With GGA-PBEsol, we obtain for the (100) surface of Ti2Pt in I4/mmm (9.4 Å film) a specific surface energy of 2.46 J/m2.
Calculations on the (1 1 0) facet of BaHfWN<sub>4</sub> in P2<sub>1</sub>/m (7.9 Å thick) with HSE yield a specific surface energy of 0.83 J/m2.
With MACE-MPA-0 (machine-learned potential), we obtain for the (1 1 0) facet of TaNbCo in Fmmm (4.3 Å thick) a specific surface energy of 2.44 J/m2.
Calculations on the (11-20) facet of LiO (lithium peroxide) in P-6m2 (7.8 Å thick) with PET-MAD-S 1.6 (machine-learned potential) yield a specific surface energy of 1.07 J/m2.
Calculations on the (10-11) surface of Ni2Se3 in R-3c (5.0 Å film) with r2SCAN+rVV10 yield a specific surface energy of 0.73 J/m2.
Calculations on the (1 0 0) facet of Ir<sub>2</sub>Si in Pnma (5.3 Å thick) with LDA (remark: doubtful: it includes the strain energy of another functional's geometry) yield a specific surface energy of 3.07 J/m2.
Calculations on the (1 1 0) facet of MgTaNi<sub>2</sub> in P4/mmm (8.7 Å thick) with SG4 (remark: doubtful: it includes the strain energy of another functional's geometry) yield a specific surface energy of 1.88 J/m2.
With HSE, we obtain for the (0 0 1) facet of VNbO<sub>4</sub> in P2/c (10.0 Å thick) a specific surface energy of 1.31 J/m2.
With HSE12s, we obtain for the (1 1 0) facet of VAgAl<sub>2</sub> in P4/mmm (3.9 Å thick) (remark: doubtful: it includes the strain energy of another functional's geometry) a specific surface energy of 1.52 J/m2.
Calculations on the (100) surface of Pd8SnAs2 in P-1 (13.4 Å film) with HSE (remark: doubtful: it includes the strain energy of another functional's geometry) yield a specific surface energy of 1.15 J/m2.
Calculations on the (10-11) facet of Ti<sub>4</sub>C in R-3m (10.3 Å thick) with MS1 (remark: doubtful: it includes the strain energy of another functional's geometry) yield a specific surface energy of 2.23 J/m2.
With GGA-PBEsol, we obtain for the (1 1 0) facet of ScRhCoIn in F-43m (6.6 Å thick) a specific surface energy of 1.73 J/m2.
Calculations on the (1 0 0) facet of K2NiF4-type Ba<sub>2</sub>ZrO<sub>4</sub> (6.3 Å thick) with r2SCAN+D3(BJ)-ATM yield a specific surface energy of 1.16 J/m2.
Calculations on the (1 1 0) facet of SrSiAs<sub>2</sub> in I-42d (12.6 Å thick) with PET-OMAD-S (machine-learned potential) yield a specific surface energy of 0.55 J/m2.
With r²SCAN, we obtain for the (1 1 1) facet of VRu<sub>3</sub> in Pm-3m (13.0 Å thick) a specific surface energy of 2.34 J/m2.
With HSE, we obtain for the (1 1 0) facet of Bi<sub>2</sub>Ge<sub>2</sub>O<sub>7</sub> in C2/m (17.0 Å thick) a specific surface energy of 0.40 J/m2.